[r2SCAN] NaBaAgSnTe2S2 [C2]: volume = 30.1 Å³/atom
[HSE06] orthorhombic ordered In0.8Al0.2P0.8As0.2 [#44], (010)-plane biaxial strain: +3%: volume = 26.1 Å³/atom
[HSE06] cubic ScAgZnAl [#216]: volume = 17.2 Å³/atom
[PBEsol+SOC] AlB2-type NbB2 [P6/mmm], +1.6% biaxial strain in the (10-10) plane: volume = 9.3 Å³/atom
[PET-OMat-S (machine-learned potential)] tetragonal HfPd2Mn [#139]: volume = 16.1 Å³/atom
[PBEsol+D3(BJ)] monoclinic Cd2HgSeTeS [#5]: volume = 28.3 Å³/atom
[PBEsol] cubic Rb2CaZnF6 [#225]: volume = 15.5 Å³/atom
[r2SCAN] orthorhombic KLi2F3 [#71], (010)-plane biaxial strain: +1.6%: volume = 11.6 Å³/atom
[r²SCAN+SOC] Ir5Pt3 [P4/mmm], at 2.5 GPa: volume = 14.5 Å³/atom
[r²SCAN+SOC] rhombohedral Ga2Al3N3P2 [#160], pressurized to 5 GPa: volume = 13.7 Å³/atom
[PET-MAD-S 1.6 (machine-learned potential)] tetragonal W2MoPt [#123]: volume = 15.5 Å³/atom
[HISS] HgGa4Sb4Te [R3m]: volume = 29.4 Å³/atom
[PBEsol] tetragonal Nd2BiO2 [#139]: volume = 21.0 Å³/atom
[PBEsol] tetragonal Zr2CN [#141]: volume = 12.3 Å³/atom
[HSE06] C15 LaCo2 [Fd-3m]: volume = 18.2 Å³/atom
[MACE-MPA-0 (machine-learned potential)] monoclinic BaHfSiO5 [#15]: volume = 14.6 Å³/atom
[LDA] rhombohedral ordered Cd0.5Mg0.5S0.5Se0.5 [#160]: volume = 24.6 Å³/atom
[r²SCAN+D3(BJ)-ATM] Sr2PdPtBi2 [Pc]: volume = 28.3 Å³/atom
[PBEsol] Cs2SrMnI2Br4 [I4/mmm]: volume = 37.7 Å³/atom
[MS1] La2NiCu [Amm2]: volume = 23.7 Å³/atom
[r2SCAN] orthorhombic Li2AuAs [#63]: volume = 17.6 Å³/atom
[TM] trigonal Ga2AlAsBi2 [#156]: volume = 28.5 Å³/atom
[r2SCAN] monoclinic NbAl [#8]: volume = 16.7 Å³/atom
[rev-vdW-DF2] hexagonal Ti3N [#182]: volume = 13.7 Å³/atom